{"compound": "Ti2CoCu", "space_group": "Fm-3m, No. 225", "system": "(110) surface plane, t_film = 6.3 Å", "method": "PET-OMat-S (machine-learned potential)", "surface energy [J/m2]": 1.57}
{"compound": "Y2ScIn3Se6", "space_group": "C2/m, No. 12", "system": "substitutional cadmium on the indium site (Cd_In) (site 2 of 2), sublattice concentration 1/12", "method": "HSE06 hybrid DFT", "remark": "doubtful: it includes the strain energy of another functional's geometry", "substitution energy [eV]": 0.77}
{"compound": "AgBrCl", "space_group": "Cm, No. 8", "system": "2D sheet, 2-layer", "method": "rVV10", "density of states within about 0.2 eV of the Fermi level [states/eV per atom]": 0.703}
{"compound": "Ni5Ge", "space_group": "C2/m, No. 12", "method": "HISS", "net moment [μB/atom]": 0.52}
{"compound": "Mo3Pt2N", "space_group": "P4_132, No. 213", "system": "(001) surface plane, t_film = 3.4 Å", "method": "r2SCAN+SOC", "remark": "doubtful: it includes the strain energy of another functional's geometry", "surface energy [J/m2]": 2.74}
{"compound": "AlSb", "space_group": "P6_3/mmc, No. 194", "method": "MACE-MPA-0 (machine-learned potential)", "shear modulus (Hill average) [GPa]": 16.37, "Young's modulus (Hill average) [GPa]": 44.38, "elastic constant C11 [GPa]": 72.99, "elastic constant C12 [GPa]": 42.43, "elastic constant C13 [GPa]": 43.76, "elastic constant C33 [GPa]": 58.31, "lab value": "AlSb (zincblende, F-43m): shear modulus 31.1 GPa (isotropic polycrystal average), Young's modulus 79.4 GPa (isotropic polycrystal average)"}
{"compound": "NbRu3", "space_group": "I4/mmm, No. 139", "system": "(100) surface plane, t_film = 3.8 Å", "method": "GGA-PBEsol", "density of states within about 0.2 eV of the Fermi level [states/eV per atom]": 1.712}
{"compound": "In4Sc2Ag5Pd", "space_group": "I4mm", "method": "GGA-PBEsol", "calculated band gap [eV]": 0.00}